Calculations on BP (space group R-3m, #166) with TM yield a relative energy vs. the sphalerite-type polymorph of 99.98 meV per atom. Calculations on BeO (space group P42/mnm) with DFT-PBEsol yield a relative energy vs. the sphalerite-type polymorph of 12.15 meV per atom. Calculations on B8 BeTe with RPA@r2SCAN yield a relative energy vs. the sphalerite-type polymorph of 575.5 meV per atom. With RPA@r2SCAN, we obtain for B1 CdO a relative energy vs. the sphalerite-type polymorph of -80.05 meV per atom. Calculations on wurtzite GaSb (space group P63mc) with RPA@r2SCAN yield a relative energy vs. the sphalerite-type polymorph of 10.77 meV per atom. Calculations on SC16 GaAs with N12 yield a relative energy vs. the sphalerite-type polymorph of 146.2 meV per atom. With RPA@r2SCAN, we obtain for rocksalt MgSe (space group Fm-3m, #225) a relative energy vs. the sphalerite-type polymorph of -4.76 meV per atom. With revPBE0, we obtain for α-HgS (remark: doubtful: it includes the strain energy of another functional's geometry) a relative energy vs. the sphalerite-type polymorph of 23.33 meV per atom. Calculations on NiAs-type AlAs with r2SCAN+D3(BJ) (remark: doubtful: it includes the strain energy of another functional's geometry) yield a relative energy vs. the sphalerite-type polymorph of 284.5 meV per atom. Calculations on InP (space group P42/mnm) with revTPSS (remark: doubtful: it includes the strain energy of another functional's geometry) yield a relative energy vs. the sphalerite-type polymorph of 60.77 meV per atom. With RPA@r2SCAN, we obtain for NiAs-type MgTe (space group P63/mmc, #194) a relative energy vs. the sphalerite-type polymorph of 35.33 meV per atom. Calculations on ordered Si0.5Ge0.5 (space group P-6m2, #187) with RPA@r2SCAN yield a relative energy vs. the sphalerite-type polymorph of 16.06 meV per atom. Calculations on AlSb (space group P42/mnm) with DFT-HSE06 (remark: doubtful: it includes the strain energy of another functional's geometry) yield a relative energy vs. the sphalerite-type polymorph of 73.92 meV per atom.